cubic SrO(100)/orthorhombic Sc$_{2}$S$_{3}$(001)
functional: r2SCAN+rVV10 with HSE06 band edges
valence band step from the substrate to the film: -1.07 eV
conduction band step from the substrate to the film: 1.77 eV

amorphous HfSiO$_{4}$ covered by V$_{3}$Pt
functional: DFT-r2SCAN
remark: a learned potential made the glass; this method failed a lab check: effective work function on HfO₂
effective metal work function: 4.320 eV